Calculated properties

Calculations on Ba3Lu2O6 (barium lutetium oxide) (I4/mmm, tetragonal) with r2SCAN yield a net magnetization of 0.00 Bohr magnetons per atom.
Calculations on YVW2O8 (yttrium vanadium tungsten oxide) (P2/c, monoclinic) with r2SCAN+U yield a net magnetization of 0.33 Bohr magnetons per atom.
Calculations on NaCl-type ThGe with r2SCAN+rVV10 yield a net magnetization of 0.00 Bohr magnetons per atom.
With r2SCAN, we obtain for Y3Ni6Ga2 intermetallic (Im-3m, cubic) a net magnetization of 0.00 Bohr magnetons per atom.
With r2SCAN+rVV10, we obtain for ordered Sr0.2Ca0.8O (C2/m, monoclinic) a net magnetization of 0.00 Bohr magnetons per atom.
Calculations on Li12Pa3WSe16 (lithium protactinium tungsten selenide) (P1, triclinic) with r2SCAN (remark: the magnetic order is undecided) yield a net magnetization of 0.03 Bohr magnetons per atom.
With r2SCAN, we obtain for Ti2NbPd intermetallic (Fm-3m, cubic) (remark: the magnetic order is undecided) a net magnetization of 0.04 Bohr magnetons per atom.
With r2SCAN, we obtain for Hg5In2S8 (mercury indium sulfide) (C2, monoclinic) a net magnetization of 0.00 Bohr magnetons per atom.